DFT results

We ran PBE on the RbMoRuAs2(100) surface [I-4m2, No. 119] (slab thickness = 5.8 Å) and found that its work function is 3.64 eV.

When the ordered Sc0.5Al0.5N(11-20) surface [P3m1, No. 156] (slab thickness = 10.0 Å) is calculated with PBE, the mean distance to the nearest neighbour is 1.914 Å, the distance between the film's outermost nuclei is 8.613 Å and the shortest distance between two atoms is 1.818 Å.

When CdPSe3 [R-3, No. 148] is calculated with LAK, the hole mass (harmonic mean over directions) is 1.013 m_e.

When La replacing Sr in SrCu2O3 [Pmmn, No. 59] (substituted fraction x = 1/8) is calculated with PBE, the substitution energy is -1.75 eV.

When N substituting for O (site 3 of 4) in LaTaO4 [Cmc21] (1 in 16) is calculated with MACE-MPA-0 (machine-learned potential), the substitution energy is 4.55 eV.

When Cu substituting for Pt (next to 5 In and 3 Mg) in MgPt2In3 [R3m] (1 in 8) is calculated with PBE (remark: doubtful), the substitution energy is 1.58 eV.

When the VMoAs2(10-10) surface [P-3m1, No. 164] (slab thickness = 11.4 Å) is calculated with LDA, the calculated band gap is 0.00 eV.

When vanadium replacing Mo in a sheet of MoSSe (substituted fraction x = 1/12) is calculated with PBE (remark: doubtful), the electron affinity is 5.17 eV.